Calculated properties

* NbTa₂HfC₄ in #160, W-for-Hf substitution, 1/4 substitution: DFT-HSE06 electronic density of states near the Fermi level (within about 0.4 eV) 0.255 states/eV per atom